Formula & Case & Method & Remark & Quadrupole coupling C_Q of ⁶⁷Zn [MHz] \\
\hline
InGaZnO$_{4}$ with an amorphous structure & Zn atom (bonded to 5 O; 3.19 Å from the defect) at an O vacancy (charge +2; the missing O was bonded to 1 In, 2 Ga and 1 Zn; nearest metals In at 2.3 Å, Zn at 2.3 Å, Ga at 2.4 Å, Ga at 2.7 Å and Ga at 2.9 Å) & LAK on r2SCAN geometries & such values missed their lab check; a learned potential made the glass; includes a lasting rearrangement of the glass; the sign means little, as η is near 1 & 21.8 \\